First-principles data

MACE-MPA-0 (machine-learned potential) gives V₂MoSi₂ [P4/mbm] a B0 of 217 GPa.
SevenNet-l3i5 (machine-learned potential) predicts that GaAlNP [P3m1] (remark: without LO-TO splitting) has a top zone-centre optical mode of 661 cm⁻¹.